Computed values

Q: What does LAK on r²SCAN geometries give for rutile-phase GeO<sub>2</sub> (space group P42/mnm) with 6.25% of the Ge atoms replaced by Mo (2.2×10²¹ cm⁻³) (neutral dopants in a periodic supercell, undoped r2SCAN lattice parameters, without SOC) (remark: not checked against measurements)?
A: The calculated mean energy of the second-lowest majority-spin Mo d level in the gap (above the valence band edge) is 1.97 eV, the calculated bottom of the second-lowest majority-spin Mo d level in the gap (above the valence band edge) is 1.90 eV, the calculated top of the second-lowest majority-spin Mo d level in the gap (above the valence band edge) is 2.04 eV, the filling of the second-lowest majority-spin Mo d level in the gap is 100 % and the share on Mo of the second-lowest majority-spin Mo d level in the gap is 70 %.